First-principles data

r2SCAN+rVV10 run on Ge6SnTe8 in R-3, sheet, 1 layer finished: theoretical band gap = 0.2 eV
vdW-DF2 run on CsRbK2Ca4Sb4 in I4mm finished: theoretical band gap = 1.3 eV
PBEsol+D3 run on InBP2 in P3m1, (11-20) surface, 7.2 Å film finished: theoretical band gap = 0.9 eV
SCAN+rVV10 run on Cu2CaSi(10-10) in No. 166, 3.5 Å film finished: theoretical band gap = 0.0 eV
PBEsol run on BiCa in No. 123 finished: theoretical band gap = 0.0 eV
HSE06 run on Rb2Te5 in No. 12 finished: theoretical band gap = 1.0 eV
HSE06 run on In6Pd2Rh in No. 164 finished: theoretical band gap = 0.0 eV
HSE06 run on GaAlZn4Hf10 in No. 65 finished: theoretical band gap = 0.0 eV
LDA+U run on LiNbO3-type TiMgO3 in No. 161 finished: theoretical band gap = 3.5 eV [measured: TiMgO3 (R-3): band gap 3.7 eV (298 K)]
r²SCAN run on Al2Ga3Y(10-10) in No. 164, 3.9 Å film finished: theoretical band gap = 0.0 eV
PBEsol run on Sr4Ba4Si3Ge in No. 215 (remark: doubtful: the gap is so narrow that the bands may be crossed or inverted) finished: theoretical band gap = 0.0 eV
HSE06 run on ZnBeS2, (010) film, about 7 Å thick ({110} on the underlying cubic axes), with Te for the outermost S finished: theoretical band gap = 2.8 eV
HSE06 run on PtIr3Nb4Ca2 in No. 38 finished: theoretical band gap = 0.0 eV
r2SCAN+D3(BJ)+SOC run on GaAg2PdY4 in No. 166 finished: theoretical band gap = 0.0 eV
LDA run on FeSi2 in Fm-3m finished: theoretical band gap = 0.0 eV [measured: FeSi2 (β, Cmce): band gap 0.87 eV (pseudo-direct, approximate)]
HSE06 run on MoSi2-type AlAu2 finished: theoretical band gap = 0.0 eV [measured: AlAu2 (phase not stated): band gap 0 eV (metallic, no gap)]
HSE06 run on ZrKSe2F(010) in No. 11, 5.7 Å film finished: theoretical band gap = 1.6 eV
r²SCAN run on NiAs-type ScTe(11-20), 6.1 Å film finished: theoretical band gap = 0.0 eV
PBEsol+DMFT run on Sn2V(101) in No. 140, 4.1 Å film finished: theoretical band gap = 0.0 eV
TPSSh run on Bi2Ca2O7 in No. 74 finished: theoretical band gap = 1.5 eV
HISS+SOC run on GaBNP in C2/m finished: theoretical band gap = 2.4 eV
HSE06 run on In2MgSr3 in No. 10 finished: theoretical band gap = 0.0 eV
PBEsol run on PdAs2O6 in P-31m, (11-20) surface, 4.9 Å film finished: theoretical band gap = 1.7 eV
r²SCAN run on ZrMnPt2 in I-4m2 finished: theoretical band gap = 0.0 eV